DFT results

Task: estimate the PET-OMAD-S (machine-learned potential) result for TiTaSiGe [Pmmm] (+2% axial strain in the [100] direction).
Answer: mean atomic volume 15.5 Å3/atom

Task: estimate the PBE result for ordered In₀.₅GaAl₀.₅O₃ [R3] (remark: doubtful).
Answer: orientationally averaged effective hole mass (harmonic average) 1.681 m_e

Q: What does MEAM (force field) give for rock-salt TiN [Fm-3m] (+2.25% biaxial strain in the (001) plane)?
A: The strain energy Es is 19.30 meV atom⁻¹ and the avg. in-plane stress (+ = tension) is 13.56 GPa.

Q: What does PBE give for Na₂H₂SbCl [Pm]?
A: The minimum distance from Na to its nearest neighbors is 2.347 Å and the maximum first-shell bond length around sodium is 3.221 Å.

Task: estimate the PBE result for rock-salt rubidium iodide [Fm3̄m] (under 1 GPa).
Answer: average ε∞ 2.840
When RbI (NaCl structure, Fm-3m) at ambient pressure is measured, the electronic permittivity is 2.63 (square of refractive index).

Q: What does PBEsol give for Cd₂BeS₂Se [Imm2]?
A: The lowest q = 0 optical phonon frequency ν_opt (minus sign if imaginary) is 55.15 cm^-1, the average ε∞ is 6.406 and the mean long-wavelength refractive index is 2.531.

Q: What does PBE give for ordered Mg₀.₄Cd₀.₆S₀.₂Te₀.₈ [Cm]?
A: The CBM effective mass is 0.12 m_e.

Q: What does SevenNet-l3i5 (machine-learned potential) give for Pb2BiTaS6 [C2/m]?
A: The bulk modulus is 53 GPa.

Q: What does LDA give for ordered KTa₀.₅Nb₀.₅O₃ [R3m]?
A: The calculated minimum direct energy gap is 1.690 eV.

Task: estimate the WC result for MnMoGe₂ [P2₁] (ε_biax = +2% in the (001) plane).
Answer: net magnetic moment μ 0.63 μB per atom

Q: What does GFN1-xTB (tight binding) give for ordered AlP₀.₇₅As₀.₂₅ [Amm2] (at the lattice parameters of Al₄P₃Sb) (remark: without LO-TO splitting)?
A: The maximum zone-center phonon frequency (no LO-TO splitting) is 363 cm^-1.

Task: estimate the PBE result for ordered Mg₀.₅Cd₀.₅SnO₃ [R3].
Answer: bulk modulus 132 GPa

Task: estimate the PW91 result for ZnSnP2 [Fdd2] (I-4 order).
Answer: calculated bandgap 1.00 eV
Measurements on ZnSnP2 (I-42d) find a band gap of 1.45 eV (298 K).

Q: What does SevenNet-0 (machine-learned potential) give for MgZnSnO4 [Imma] (+3% biaxial strain in the (001) plane, other dimensions held)?
A: The strain energy Es is 19.18 meV atom⁻¹ and the avg. in-plane stress (+ = tension) is 7.898 GPa.

Task: estimate the PBE+U result for K₂Fe₃ZrF₁₂ [R3̄m].
Answer: formation energy from the elements -3.11 eV/atom

Task: estimate the PET-OMAD-S (machine-learned potential) result for zinc-blende ZnS [F4̄3m] (+1.6% axial strain in the [001] direction).
Answer: strain energy Es 0.915 meV atom⁻¹ and σ (uniaxial, tension positive) 0.948 GPa

Q: What does PET-OMat-S (machine-learned potential) give for Li₂ZnNbO₄ [P6̄m2]?
A: The lowest q = 0 optical phonon frequency ν_opt (minus sign if imaginary) is 55.80 cm^-1.

Task: estimate the PBEsol result for IrWO5 [Amm2].
Answer: formation energy from the elements -1.43 eV/atom

Q: What does PBE give for PbZnSeTe [R3m]?
A: The D_calc is 5.886 g/cm³, the ⟨dNN⟩ is 2.720 Å, the unit-cell edge length a is 4.207 Å, the lattice constant c is 26.45 Å and the mean bond length between the Pb site and its 4 nearest neighbours is 3.151 Å.

Task: estimate the rSCAN result for GeV₃C₃Sn [Pmm2].
Answer: DOS near EF (about ±0.2 eV) 0.518 states/eV per atom

Task: estimate the PBEsol result for PdPtSn₂ [Pmn2₁] (sheared by +4.5% between the [010] and [100] axes).
Answer: ⟨dNN⟩ 2.656 Å, minimum distance from Pd to its nearest neighbors 2.652 Å and maximum first-shell bond length around palladium 3.160 Å

Task: estimate the LDA result for In [I4/mmm].
Answer: elastic stiffness c44 12.14 GPa
In the lab, it shows a C44 of 6.51 GPa (single crystal, 300 K).

Task: estimate the PBEsol result for spinel MgTi₂O₄ (ε_biax = +1% in the (001) plane) (remark: doubtful).
Answer: mean atomic volume 10.8 Å3/atom

Q: What does PBEsol give for anatase-type zirconia [I4₁/amd] (under 3 GPa)?
A: The calculated bandgap is 3.87 eV.
When ZrO2 (phase not stated) at ambient pressure is measured, the band gap is 5.8 eV.

Q: What does PBE give for ordered Zr₀.₅Ti₀.₅O₂ [Pc]?
A: The mean atomic volume is 11.2 Å3/atom.

Q: What does MACE-MPA-0 (machine-learned potential) give for RuIrCu₆Al₈ [Cmmm]?
A: The mean atomic volume is 13.2 Å3/atom.

Task: estimate the PBE result for ordered Zn₀.₅Hg₀.₅La₂Se₄ [I4̄] (ε_biax = -2% in the (001) plane).
Answer: unit-cell edge length a 9.792 Å, lattice constant c 9.279 Å, D_calc 5.425 g/cm³, ⟨dNN⟩ 2.722 Å, minimum distance from Hg to its nearest neighbors 2.730 Å and maximum first-shell bond length around mercury 2.730 Å

Task: estimate the WC result for rock-salt SrO [Fm-3m].
Answer: calculated minimum direct energy gap 3.260 eV
Measurements on SrO (Fm-3m) find a smallest direct gap of 5.79 eV (NaCl structure, 2 K, at X).

Q: What does LDA give for wurtzite H₄NF (ε_biax = -0.5% in the (0001) plane)?
A: The strain energy Es is 0.034 meV atom⁻¹ and the avg. in-plane stress (+ = tension) is -0.188 GPa.

Q: What does LDA give for Fe₂CoNi [Pmmm]?
A: The net magnetic moment μ is 1.15 μB per atom.

Q: What does MACE-MPA-0 (machine-learned potential) give for CoCu [C2/m]?
A: The bulk modulus is 158 GPa.

Task: estimate the PBE result for ordered Cd₀.₇₅Zn₀.₂₅Se₀.₅Te₀.₅ [P3m1] (-3% axial strain in the [0001] direction).
Answer: mean atomic volume 31.0 Å3/atom